First-principles data

At the rVV10 level, a neutral sulfur vacancy (V_S) in Mn2SCl2 (space group #12) (30-atom host supercell, chemical potentials taken from the elemental phases) shows a formation energy E_f of 3.63 eV. At the DFT (PBEsol) level, the neutral hydrogen interstitial (H_i) in SrW4O12 (space group #229) (34-atom host supercell, chemical potentials taken from the elemental phases) (remark: doubtful: the cell's symmetry or starting geometry may have kept it from a lower structure) shows a formation energy E_f of 3.12 eV. At the r2SCAN+D3(BJ)+SOC level, a neutral vanadium vacancy (Vac_V) (next to 4 Mo and 4 V) in V3Mo (space group #225) (V-rich limit, 32-atom supercell) shows a formation energy E_f of 3.01 eV. At the MACE-MPA-0 (machine-learned potential) level, a neutral cobalt antisite on the nickel site (Co_Ni) in Fe4Co3Ni (space group #47) (32-atom host supercell, chemical potentials taken from the elemental phases) shows a formation energy E_f of -0.26 eV. According to DFT (PBEsol), a neutral Se interstitial in MgAl2Se4 (space group I-4) (56-atom cell, from the pure elements) has a formation energy E_f of 1.47 eV. At the r2SCAN meta-GGA level, a neutral native tantalum interstitial (Ta_i) in Ta3B2As (space group #194) (36-atom host supercell, chemical potentials taken from the elemental phases) shows a formation energy E_f of 7.13 eV. According to PET-OMat-S (machine-learned potential), a neutral Cd vacancy (next to 2 Se and 2 Te) in PbCd3Se3Te (space group Pmm2) (32-atom cell, from the pure elements) has a formation energy E_f of 2.27 eV. At the r2SCAN meta-GGA level, a neutral strontium vacancy (V_Sr) in Ba8Sr2Ca (space group #2) (33-atom host supercell, chemical potentials taken from the elemental phases) shows a formation energy E_f of 1.10 eV. According to PET-OMat-S (machine-learned potential), a neutral selenium vacancy (V_Se) (site 5 of 5) in NbMo3S3Se5 (space group #8) (24-atom host supercell, chemical potentials taken from the elemental phases) (remark: doubtful: it includes the strain energy of another functional's geometry) has a formation energy E_f of 2.84 eV. At the r2SCAN+SOC level, a neutral iridium vacancy (V_Ir) (4-fold site) in Sr2Ir3AgGe4 (space group #21) (30-atom host supercell, chemical potentials taken from the elemental phases) (remark: doubtful: it includes the strain energy of another functional's geometry) shows a formation energy E_f of 0.50 eV. According to r2SCAN meta-GGA, a neutral native nitrogen interstitial (N_i) in ordered Hf0.125Ti0.875N (space group #65) (32-atom host supercell, chemical potentials taken from the elemental phases) has a formation energy E_f of 3.73 eV. According to HSE06 hybrid DFT, a neutral sodium vacancy (V_Na) in NaHSe (space group #40) (24-atom host supercell, chemical potentials taken from the elemental phases) (remark: doubtful: it includes the strain energy of another functional's geometry) has a formation energy E_f of 3.80 eV. At the MS-B86bl level, a neutral sulfur antisite on the tellurium site (S_Te) in a sheet of Bi2STeI2 (36-atom host supercell, chemical potentials taken from the elemental phases) (remark: doubtful: it includes the strain energy of another functional's geometry) shows a formation energy E_f of -0.13 eV. According to PET-OMAD-S (machine-learned potential), a neutral aluminum vacancy (V_Al) (site 5 of 5) in In3Al5N7P (space group #156) (48-atom host supercell, chemical potentials taken from the elemental phases) has a formation energy E_f of 0.40 eV. At the r2SCAN meta-GGA level, the neutral hydrogen interstitial (H_i) in YbSi3 (space group #139) (Yb-rich limit, 64-atom supercell) shows a formation energy E_f of 0.93 eV. According to r2SCAN+rVV10, a neutral molybdenum vacancy (V_Mo) (site 1 of 4) in ordered MoS1.5Se0.5 (space group #160) (36-atom host supercell, chemical potentials taken from the elemental phases) has a formation energy E_f of 6.46 eV.